First-principles data

| formula | space group | method | magnetic moment [μB/atom] |
|---|---|---|---|
| WO3 | I4/mcm, No. 140 | r2SCAN | 0.00 |